Task: estimate the transition-state theory on HSE06-D3(BJ)//r2SCAN+rVV10 result for the reaction GaCH3(g) + NH2* → NH(GaH(CH3))* (insertion in a surface bond) at a surface In atom on InN(0001) surface with spectator H adatoms away from the reaction site (H on three top atoms in four, a neighbouring In bears H, 1.30 nm² cell) (remark: not checked against measurements; its electronic state is in doubt; the path was followed in a higher electronic state; the surface has already gained unpaired spins; the surface rearranged as it relaxed).
Answer: log10 of the rate constant of crossing the barrier in s⁻¹ (from the adsorbed state, 400 °C) 2.7, log10 of the rate constant of crossing the barrier in s⁻¹ (from the adsorbed state, 550 °C) 4.7 and log10 of the rate constant of crossing the barrier in s⁻¹ (from the adsorbed state, 700 °C) 6.1

Task: estimate the transition-state theory on r2SCAN+rVV10 result for the etch step (*N)2(*NH)SiF + HF(g) → (*N)2SiF2···*NH2 (HF adding across the Si-N back bond (to *NH)) on β-Si3N4(0001) with surface group densities of 6.0 nm⁻² for OH and 6.0 nm⁻² for NH (1.50 nm² cell) (remark: this method missed its lab check on barriers; the surface is metastable, as it has a lower form).
Answer: log10 of the rate constant of crossing the barrier in s⁻¹ (from the adsorbed state, 25 °C) -9.6, log10 of the rate constant of crossing the barrier in s⁻¹ (from the adsorbed state, 250 °C) -0.2 and log10 of the rate constant of crossing the barrier in s⁻¹ (from the adsorbed state, 600 °C) 4.8

Q: What does transition-state theory on HSE06-D3(BJ)//r2SCAN+rVV10 give for the etch step (*Ge)2Ge(OH)2 + H2O(g) + H2O(g) → (*Ge)Ge(OH)3 + *GeH + H2O(g) (H2O breaking the Ge-Ge back bond, with a second H2O as the proton's relay; once the site has reacted with 1 H2O) on Ge(100)-(2×1), with one H on each dimer atom (1.28 nm² cell) (remark: r2SCAN+rVV10 missed its lab check on barriers)?
A: The log10 of the rate constant of crossing the barrier in s⁻¹ (from the adsorbed state, 25 °C) is -26.8, the log10 of the rate constant of crossing the barrier in s⁻¹ (from the adsorbed state, 250 °C) is -10.2 and the log10 of the rate constant of crossing the barrier in s⁻¹ (from the adsorbed state, 600 °C) is -1.4.

Q: What does transition-state theory on rev-vdW-DF2//r2SCAN+rVV10 give for the reaction O-In(acac)2* + H2O → O-In(OH)(acac)* + Hacac (co-reactant's ligand exchange; following O-H* + In(acac)3 → O-In(acac)2* + Hacac; the grafted In is bonded to one O and two OH of the surface) on hydroxylated beta-Ga2O3 (010) surface with 5.8 terminal and 5.8 bridging OH groups per square nanometre (1.37 nm² cell) (remark: r2SCAN+rVV10 missed its lab check on barriers; a higher saddle may lie on the way; a lower path may exist; the barrier may be largely the molecule's release from another site; the reference surface relaxed to a lower form)?
A: The log10 of the rate constant of crossing the barrier in s⁻¹ (from the adsorbed state, 400 °C) is 2.0.

Task: estimate the transition-state theory on r2SCAN+rVV10 result for the etch step (*Si)SiF3 + Cl(g) → *Si• + SiClF3(g) (Cl• breaking the last Si-Si back bond; once the site has reacted with 2 F2) on Si(100)-(2×1) slab fully F-capped at the dimers, one F per dimer atom (1.18 nm² cell) (remark: this method missed its lab check on barriers; a barrierless path may exist; semilocal DFT tends to lower or remove radicals' barriers).
Answer: log10 of the rate constant of crossing the barrier in s⁻¹ (from the adsorbed state, 25 °C) 9.9 and log10 of the rate constant of crossing the barrier in s⁻¹ (from the adsorbed state, 250 °C) 10.9

Q: What does transition-state theory on ωB97M-V//r2SCAN+rVV10 give for the ligand transfer F* + SiCl4 → Cl* + SiFCl3, which hands Cl to a top In atom (originally bonded to 3 O and 3 F) on fluorinated bixbyite In2O3(111), with 3.4 F per nm² (1.78 nm² cell) (remark: r2SCAN+rVV10 missed its lab check on barriers; the reagent may bind far more strongly at the surface's O)?
A: The log10 of the rate constant of crossing the barrier in s⁻¹ (from the adsorbed state, 150 °C) is 2.5, the log10 of the rate constant of crossing the barrier in s⁻¹ (from the adsorbed state, 250 °C) is 4.2 and the log10 of the rate constant of crossing the barrier in s⁻¹ (from the adsorbed state, 350 °C) is 5.4.

Task: estimate the transition-state theory on HSE06-D3(BJ)//r2SCAN+rVV10 result for the reaction WF6 → WF5* + F* (dissociative adsorption) on bare GaAs(110) (1.35 nm² cell) (remark: r2SCAN+rVV10 missed its lab check on barriers).
Answer: log10 of the rate constant of crossing the barrier in s⁻¹ (from the adsorbed state, 300 °C) 8.1 and log10 of the rate constant of crossing the barrier in s⁻¹ (from the adsorbed state, 400 °C) 8.7

Q: What does transition-state theory on RPBE//r2SCAN+rVV10 give for the reaction Mg-O-H* + InMe3 → Mg-O-InMe2* + CH4 (next cycle's ligand exchange; following O-H* + MgCp2 → O-Mg(C5H5)* + CpH and then O-Mg(C5H5)* + H2O → O-Mg(OH)* + CpH; the grafted Mg is bonded to two O and one OH of the surface) on (101)-oriented alpha-cristobalite SiO2 with a silanol number of 4.9 OH/nm2 (all single silanols) (1.63 nm² cell) (remark: r2SCAN+rVV10 missed its lab check on barriers; the reference surface relaxed to a lower form; the starting fragment isn't quite the equation's)?
A: The log10 of the rate constant of crossing the barrier in s⁻¹ (from the adsorbed state, 100 °C) is 10.0.

Task: estimate the transition-state theory on r2SCAN+rVV10 result for the reaction O-H* + AsCl3 → O-AsCl2* + HCl (first ligand exchange) on α-Al2O3(0001) bearing 15.3 bridging OH per nm² (hydroxylated) (1.37 nm² cell) (remark: this method missed its lab check on barriers).
Answer: log10 of the rate constant of crossing the barrier in s⁻¹ (from the adsorbed state, 400 °C) 9.2

Task: estimate the transition-state theory on HSE06-D3(BJ)//r2SCAN+rVV10 result for the reaction SiCl2(g) + Cl* → SiCl3* (insertion in a surface bond) at a surface Si atom on Cl-terminated Si(001)-(2×1) with one subsurface P atom directly below the reaction site (2.36 nm² cell) (remark: not checked against measurements; its electronic state is in doubt; this method's largest rise lies between other states).
Answer: log10 of the rate constant of crossing the barrier in s⁻¹ (from the start of the path, 400 °C) 10.6 and log10 of the rate constant of crossing the barrier in s⁻¹ (from the start of the path, 600 °C) 10.8

Task: estimate the transition-state theory on HSE06-D3(BJ)//r2SCAN+rVV10 result for the reaction Zn(CH3)2(g) → ZnCH3* + CH3* (dissociative adsorption; ZnCH3 goes to the Sb atom and CH3 to the Ga atom) at two bonded surface atoms (bare Ga and bare Sb) on clean GaSb(110) (1.58 nm² cell) (remark: r2SCAN+rVV10 missed its lab check on barriers).
Answer: log10 of the rate constant of crossing the barrier in s⁻¹ (from the adsorbed state, 400 °C) 10.4, log10 of the rate constant of crossing the barrier in s⁻¹ (from the adsorbed state, 550 °C) 10.7 and log10 of the rate constant of crossing the barrier in s⁻¹ (from the adsorbed state, 700 °C) 11.0

Q: What does transition-state theory on rev-vdW-DF2//r2SCAN+rVV10 give for the ligand transfer F* + AlCl(CH3)2 → Cl* + AlF(CH3)2, which hands Cl to a top Zr atom (originally bonded to 6 F) on a-ZrF4 (1.39 nm² cell) (remark: r2SCAN+rVV10 missed its lab check on barriers; a higher saddle may lie on the way; a lower path may exist; one site of one small amorphous model; the products lie above the transition state)?
A: The log10 of the rate constant of crossing the barrier in s⁻¹ (from the adsorbed state, 150 °C) is 8.6, the log10 of the rate constant of crossing the barrier in s⁻¹ (from the adsorbed state, 250 °C) is 9.6 and the log10 of the rate constant of crossing the barrier in s⁻¹ (from the adsorbed state, 350 °C) is 10.3.

Task: estimate the transition-state theory on rev-vdW-DF2//r2SCAN+rVV10 result for the ligand transfer Cl* + Hhfac → hfac* + HCl, which hands hfac to a top Ga atom (originally bonded to 3 N and 2 Cl) on GaN(0001) at θ(Cl) = 0.75 ML with respect to top-layer Ga (1.05 nm² cell) (remark: r2SCAN+rVV10 missed its lab check on barriers; a higher saddle may lie on the way; a lower path may exist; the polar slab has an unscreened field).
Answer: log10 of the rate constant of crossing the barrier in s⁻¹ (from the adsorbed state, 150 °C) -6.7, log10 of the rate constant of crossing the barrier in s⁻¹ (from the adsorbed state, 250 °C) -3.2 and log10 of the rate constant of crossing the barrier in s⁻¹ (from the adsorbed state, 350 °C) -0.7

Q: What does transition-state theory on HSE06-D3(BJ)//r2SCAN+rVV10 give for the reaction O-H* + SiBr4 → O-SiBr3* + HBr (first ligand exchange) on hydroxylated monoclinic HfO2 (-111) with terminal and bridging OH densities of 2.3 and 2.3 nm⁻² respectively (1.31 nm² cell) (remark: r2SCAN+rVV10 missed its lab check on barriers; a higher saddle may lie on the way; a lower path may exist)?
A: The log10 of the rate constant of crossing the barrier in s⁻¹ (from the adsorbed state, 100 °C) is -7.0, the log10 of the rate constant of crossing the barrier in s⁻¹ (from the adsorbed state, 200 °C) is -2.7, the log10 of the rate constant of crossing the barrier in s⁻¹ (from the adsorbed state, 300 °C) is 0.2 and the log10 of the rate constant of crossing the barrier in s⁻¹ (from the adsorbed state, 400 °C) is 2.1.

Q: What does transition-state theory on RPBE//r2SCAN+rVV10 give for the etch step (*Si)GeCl3 + Cl(g) → *Si• + GeCl4(g) (Cl• breaking the last Ge-Si back bond, from the Ge side; once the site has reacted with 2 Cl2) on Si0.5Ge0.5(100)-(2×1), with one Cl on each dimer atom (at a site where one Ge atom starts bonded to Cl at 2.17, Cl at 2.17, Cl at 2.17, Si at 2.52 Å, 1.22 nm² cell) (remark: r2SCAN+rVV10 missed its lab check on barriers; includes the strain of a crowded layer; one random arrangement of the alloy; semilocal DFT tends to lower or remove radicals' barriers)?
A: The log10 of the rate constant of crossing the barrier in s⁻¹ (from the adsorbed state, 25 °C) is 5.5.

Q: What does transition-state theory on HSE06-D3(BJ)//r2SCAN+rVV10 give for the reaction O-H* + Ti(NMe2)4 → O-Ti(NMe2)3* + HNMe2 (first ligand exchange) on hydroxylated MgO(111), with 13.1 bridging OH per nm² (0.91 nm² cell) (remark: r2SCAN+rVV10 missed its lab check on barriers; a higher saddle may lie on the way; crowded by its periodic images)?
A: The log10 of the rate constant of crossing the barrier in s⁻¹ (from the adsorbed state, 100 °C) is 2.3, the log10 of the rate constant of crossing the barrier in s⁻¹ (from the adsorbed state, 200 °C) is 4.5, the log10 of the rate constant of crossing the barrier in s⁻¹ (from the adsorbed state, 300 °C) is 6.0 and the log10 of the rate constant of crossing the barrier in s⁻¹ (from the adsorbed state, 400 °C) is 7.0.

Q: What does transition-state theory on HSE06-D3(BJ)//r2SCAN+rVV10 give for the ligand transfer F* + GaCl3 → Cl* + GaFCl2, which hands Cl to a top La atom (originally bonded to 9 F) on LaF3(0001) (1.33 nm² cell) (remark: r2SCAN+rVV10 missed its lab check on barriers; a higher saddle may lie on the way; a lower path may exist; the products lie above the transition state)?
A: The log10 of the rate constant of crossing the barrier in s⁻¹ (from the adsorbed state, 150 °C) is -1.2, the log10 of the rate constant of crossing the barrier in s⁻¹ (from the adsorbed state, 250 °C) is 1.4 and the log10 of the rate constant of crossing the barrier in s⁻¹ (from the adsorbed state, 350 °C) is 3.1.

Task: estimate the transition-state theory on rev-vdW-DF2//r2SCAN+rVV10 result for the reaction F* + SiMe3* → SiMe3F (ligand's removal by a reducing agent's fragment; following SiMe3F → SiMe3* + F*; the grafted Si is bonded to three Co of the surface) on uncovered Co(0001) surface (0.84 nm² cell) (remark: not checked against measurements; a lower path may exist).
Answer: log10 of the rate constant of crossing the barrier in s⁻¹ (100 °C) 0.7, log10 of the rate constant of crossing the barrier in s⁻¹ (200 °C) 3.3, log10 of the rate constant of crossing the barrier in s⁻¹ (300 °C) 4.9 and log10 of the rate constant of crossing the barrier in s⁻¹ (400 °C) 6.1

Task: estimate the transition-state theory on r2SCAN+rVV10 result for the reaction I* + H* → HI(g) (recombinative desorption) at the two atoms of one dimer (Ge-I and Sn-H) on clean Ge(001)-(2×1) apart from the reaction site (2.56 nm² cell) (remark: this method missed its lab check on barriers; the products lie above the transition state).
Answer: log10 of the rate constant of crossing the barrier in s⁻¹ (300 °C) 1.0, log10 of the rate constant of crossing the barrier in s⁻¹ (400 °C) 2.8 and log10 of the rate constant of crossing the barrier in s⁻¹ (500 °C) 4.2

Task: estimate the transition-state theory on HSE06-D3(BJ)//r2SCAN+rVV10 with a CCSD(T) cluster correction result for the reaction NH2* → NH* + H* (decomposition of an adsorbed fragment; the group's H moves to a surface C atom that is bonded to its site) at two bonded surface atoms (C-NH2 and bare C) on diamond(110) with H covering the rest of the surface (1.07 nm² cell) (remark: r2SCAN+rVV10 missed its lab check on barriers).
Answer: log10 of the rate constant of crossing the barrier in s⁻¹ (700 °C) 4.4, log10 of the rate constant of crossing the barrier in s⁻¹ (900 °C) 5.9 and log10 of the rate constant of crossing the barrier in s⁻¹ (1100 °C) 6.9